First-principles data

When an O atom (neighbours Ga at 1.84 Å (which has 3 O), Ga at 1.88 Å (4 O), Zn at 2.06 Å (4 O); 2.85 Å from the defect) at an O vacancy (charge +1; the missing O was bonded to 1 Ga and 2 Zn; nearest metals Ga at 1.8 Å, Zn at 2.0 Å, Zn at 2.2 Å, Zn at 3.0 Å and Ga at 3.6 Å) in amorphous InGaZnO4 of low density (5.24 g/cm³) is calculated with HSE06 on r²SCAN geometries (remark: not checked against measurements; a learned potential made the glass; this form is never the stable one in HSE06), the isotropic ¹⁷O hyperfine coupling is -59.1 MHz, the principal ¹⁷O hyperfine value (smallest in size) is -52.4 MHz, the principal ¹⁷O hyperfine value (middle in size) is -52.9 MHz and the principal ¹⁷O hyperfine value (largest in size) is -71.9 MHz.

When polar orthorhombic (Pca21) HfO2 with Ce on 6.25% of the cation sites ((111) film at -3% biaxial strain, one quasi-random Hf30Ce2O64 cell) is calculated with r²SCAN+rVV10, the mean Born effective charge of Ce is 5.52 e, the mean Born effective charge of Hf is 5.24 e and the mean Born effective charge of O is -2.63 e.